First-principles data

rhombohedral PtIrBa₆ (R3̄), (112̄0) face, t_film = 7.6 Å by TASK -> density of states within about 0.2 eV of the Fermi level 0.854 states/eV per atom
orthorhombic HfBa₂OS₃ (Immm), (010) face, t_film = 7.5 Å by HSE06 -> theoretical band gap 2.0 eV
orthorhombic CdMgTe₂ (Pmn2₁), (110) face, t_film = 11.9 Å by r²SCAN -> surface energy 0.3 J/m²
A15 SnNb₃ (Pm3̄n), Nb-site Mg, substituted fraction x = 1/24 by HSE06 -> density of states within about 0.4 eV of the Fermi level 0.739 states/eV per atom
monoclinic Ga₂AlCd₃As₃Se₃ (Cm) by HSE06 -> formation energy -0.6 eV per atom
orthorhombic BiCd₂AsO₆ (Cmc2₁), neutral native Cd interstitial, supercell of 40 atoms by HSE06 -> theoretical widest gap near the Fermi level 1.750 eV, theoretical gap between filled and empty levels 1.426 eV
Mg2B (C2/m), C substituting for B, 1 in 18 by HISS -> density of states within about 0.4 eV of the Fermi level 0.246 states/eV per atom
tetragonal PdTi₅ (P4/mmm), (110) face, t_film = 8.2 Å by HSE12s (remark: doubtful: it includes the strain energy of another functional's geometry) -> surface energy 1.8 J/m²
tetragonal Ag₂MgSiTe₄ (I4̄2m), (100) face, t_film = 6.3 Å by r²SCAN (remark: doubtful: the cells may differ in a second way, such as a distortion that only some of them made, so their differences needn't come from the stated change) -> ionization energy 5.5 eV
monoclinic AuYSrSe₃ (P2₁/m), (010) face, t_film = 6.1 Å by PBEsol -> theoretical band gap 0.9 eV
monoclinic In₅P₂As₂Sb (Cm), (010) face, t_film = 6.5 Å by r²SCAN -> surface energy 0.6 J/m²
SiGe (C2/m), (001) surface, 6.7 Å film, hydrogen-capped by LDA (remark: doubtful: the cell's symmetry or starting geometry may have kept it from a lower structure) -> electron affinity 3.6 eV
monoclinic AlGaB₂P₄ (Cm) by r²SCAN+D3(BJ)-ATM -> volume 16 Å³ per atom
tetragonal InMg₄Sr₂Ge₃ (P4̄m2), neutral Ge-on-Mg antisite defect (site 2 of 3), supercell of 30 atoms by HSE06 -> density of states within about 0.4 eV of the Fermi level 0.193 states/eV per atom
ZnIrLa, (112̄0)-oriented film, ~11 Å thick, outermost Ir replaced by Ru by HSE03 -> work function 3.2 eV
tetragonal InPtMg (I4mm), (100) face, t_film = 15.6 Å by PBEsol -> work function 4.0 eV
monoclinic RuAsSe (P2₁/c), (001) face, t_film = 8.5 Å by r²SCAN -> work function 4.9 eV
hexagonal Ga₂CoTi₆ (P6̄2m), Ti-site Mn (14-fold site), dopant: Mn, 8.33% by r²SCAN (remark: doubtful) -> net spin moment of the cell 0.151 μB
NbSeO5 (P1), Sc substituting for Nb (6-fold site), 1 in 4 by r²SCAN -> substitution energy 0.5 eV
monoclinic NaOH, Na-site Mg, substituted fraction x = 1/8 by r²SCAN -> lattice constant a 3.303 Å, lattice constant b 3.307 Å, lattice constant c 7.227 Å, mean distance from the doped site to its 11 nearest neighbours 2.433 Å, change in volume per atom 24.73 %
rhombohedral Zn₂Hg₃Te₅ (R3m) by Stillinger-Weber (force field) -> elastic constant C44 13.35 GPa, Poisson's ratio (Hill average) 0.343, longitudinal speed of sound in a polycrystal 3.088 km/s, transverse speed of sound in a polycrystal 1.510 km/s, elastic Debye temperature 160.0 K
tetragonal Ga₃Cu₄PtY₂ (P4̄m2), Y-site La, substituted fraction x = 1/8 by HSE06 (remark: doubtful: the cells may differ in a second way, such as a distortion that only some of them made, so their differences needn't come from the stated change) -> substitution energy 0.0 eV
In5As2Sb3 (R-3m), (11-20) surface, 8.2 Å film by PBEsol -> mean distance to the nearest neighbour 2.790 Å, distance between the film's outermost nuclei 7.766 Å, shortest distance between two atoms 2.638 Å
cubic Sc₆Si₂C (Fm3̄m), Sc-site Hf, substituted fraction x = 1/24 by r²SCAN -> density of states within about 0.4 eV of the Fermi level 0.876 states/eV per atom
orthorhombic ZrHf₃N₄O₂ (Amm2) by HSE06 -> energy of mixing from Zr2N2O and Hf2N2O in the I4/mmm structure 1.164 meV/atom
Sc5Ga2Te (Fmmm) by r²SCAN-L -> density of states within about 0.4 eV of the Fermi level 1.165 states/eV per atom
GeBiSbTe4, sheet by PBEsol -> ionization energy 5.0 eV
skutterudite Ru₄CeP₁₂ by PBEsol (remark: doubtful) -> theoretical gap between filled and empty levels 0.149 eV
SrZnBiSb (I4/mmm), (100) surface, 9.0 Å film by r²SCAN -> work function 3.8 eV
tetragonal Nb₃Si₂ (P4/mbm), Nb-site Cd (4-fold site), substituted fraction x = 1/18 by LDA -> substitution energy 1.3 eV
Rh2In2Sn (P4/mbm) by HSE12s -> density of states within about 0.4 eV of the Fermi level 0.322 states/eV per atom
Ga2S2Te, As substituting for Te in a sheet, 1 in 12 by PBEsol -> density of states within about 0.4 eV of the Fermi level 0.230 states/eV per atom